First-principles data

Ga2MnRu (P4/mmm), at 6 GPa / r²SCAN (remark: doubtful) / maximum local spin moment 3.184 μB
AlGa2BAs4 (P3m1), -1.5% uniaxial strain along [1-100] / GGA-PBEsol / a-axis lattice constant 3.795 Å / lattice parameter c 12.84 Å / density 4.896 g cm⁻³ / average distance from each atom to its closest neighbor 2.297 Å / shortest bond length from Ga to its first coordination sphere 2.382 Å / first-shell Ga bond distance (max.) 2.451 Å
Cu5AgPt2 (Cmmm), -1.5% biaxial strain in the (010) plane / GGA-PBE / strain energy per atom 2.559 meV atom⁻¹ / average in-plane normal stress (+ tensile, − compressive) -2.144 GPa
wurtzite silicon carbide / HSE06@PBE / calculated bandgap energy 3.22 eV; vs lab value: band gap = 3.3 eV (2H, indirect)